Calculated properties

We ran r2SCAN+rVV10 on a cubic calcium oxide (100)/CsCl-type thallium chloride (100) junction and found that its work of separation (WoS) is 0.26 J/m^2, its smallest cross-interface atomic separation is 2.98 Å and its interface dipole potential step ΔV is -0.18 eV.
When a tetragonal yttrium disilicide (001)/orthorhombic Pd3B(001) junction is calculated with r2SCAN+rVV10, the work of separation (WoS) is 3.26 J/m^2, the smallest cross-interface atomic separation is 2.17 Å and the work function difference (film minus the substrate) is -0.46 eV.
We ran r2SCAN+rVV10 with HSE06 band edges on Aea2 Si2CN4(100) on P-3m1 SrMg2Bi2(0001) and found that its valence band step from the substrate to the film is -2.91 eV and its conduction band step from the substrate to the film is 2.30 eV.
We ran r2SCAN+rVV10 on the silver(110)/monolayer arsenene junction and found that its unrelaxed work of adhesion is 0.826 J/m^2, its interlayer spacing at the contact is 2.426 Å, its work function Φ of the contact is 4.189 eV and its vacuum-level shift ΔE_vac upon sheet adsorption is -0.040 eV.
When the silicon(111)/HfRh3 interface is calculated with r2SCAN with HSE06 band edges (remark: this method failed its lab check), the n-type SBH is 0.60 eV and the p-type SBH is 0.52 eV.
When tetragonal Ba2ZnN2(001) on top of trigonal selenium(10-10) is calculated with r2SCAN+rVV10 with HSE06 band edges, the valence band step from the substrate to the film is 0.41 eV and the conduction band step from the substrate to the film is 0.02 eV.
We ran r2SCAN+rVV10 on a hexagonal manganese antimonide (10-10)/perovskite gadolinium scandate (001) junction and found that its smallest cross-interface atomic separation is 1.98 Å and its interface dipole potential step ΔV is 1.17 eV.
When cubic ZrRu(110) deposited on cubic CsHgF3(110) is calculated with r2SCAN+rVV10 with HSE06 band edges (remark: this method failed a lab check: a barrier's change between two metals on one substrate), the n-type SBH is -0.08 eV and the p-type SBH is 2.41 eV.
We ran r2SCAN+rVV10 on I41/amd Sn(100) on P41212 MgAs4(101) (remark: this method failed a lab check: work of separation) and found that its work of separation (WoS) is 0.73 J/m^2.
When Nb_Ti at the C49-TiSi2(010)/Si0.5Ge0.5(001) interface (0.81×10¹⁴ cm⁻²) is calculated with DFT (r2SCAN) (remark: an idealized interface; this method failed its lab check), the interface segregation energy relative to bulk C49-TiSi2 is -0.33 eV and the electron barrier change due to interface doping, Φ_Bn(doped) − Φ_Bn(clean) is 0.01 eV.
When a monoclinic lithium orthotantalate (001)/cubic silicon(100) junction is calculated with r2SCAN+rVV10, the smallest cross-interface atomic separation is 1.69 Å and the interface dipole potential step ΔV is -2.04 eV.
We ran r2SCAN+rVV10 on Fm-3m TiC(100) on Ccce AuSn4(010) and found that its work of separation (WoS) is 1.58 J/m^2, its smallest cross-interface atomic separation is 2.14 Å and its work function difference (film minus the substrate) is 0.23 eV.
We ran r2SCAN+rVV10 with HSE06 band edges on cubic LaNi2(110) deposited on rhombohedral barium titanate (11-20) (remark: this method failed a lab check: a barrier's change between two metals on one substrate) and found that its n-type SBH is 0.24 eV and its p-type SBH is 3.43 eV.
When a tetragonal Ga2AsP(112) [zincblende (110)]/cubic lead selenide (110) junction is calculated with r2SCAN+rVV10, the work of separation (WoS) is 0.40 J/m^2, the smallest cross-interface atomic separation is 2.50 Å and the interface dipole potential step ΔV is 0.58 eV.
We ran r2SCAN+rVV10 on a cubic scandium fluoride (100)/tetragonal palladium(II) selenide (001) junction and found that its work of separation (WoS) is 0.36 J/m^2, its smallest cross-interface atomic separation is 2.23 Å and its interface dipole potential step ΔV is 0.21 eV.
We ran DFT (r2SCAN) on crystalline W3Os on amorphous HfO2 with 2 O/nm² between them (remark: a learned potential made the glass; this method failed its lab check) and found that its effective work function of the metal on the dielectric is 4.244 eV.